Compound & Case & Functional & Remark & Final-state energy relative to the isolated neutral site and gas-phase NH$_3$ [eV] \\
\hline
regular In-O bonding site near the all-amorphous interface of Al$_2$O$_3$ on InGaZnO$_4$ & 2.0 Å into the amorphous InGaZnO4 from interface 1, total charge 0, reaction: In-O + NH3 → In-NH2 + H-O & HISS & one path at one site in one model; the bonds that change differ from those named; an end point may not be fully relaxed; the path dips below its end; not checked against measurements & 0.60 \\